First-principles data

Q: What does DFT (r2SCAN) give for SiC3O8 (C2) (remark: doubtful: the cell and its end members may not have kept one structure)?
A: The mixing energy relative to SiO2 and CO2 in the P1 structure is 22.77 meV atom⁻¹.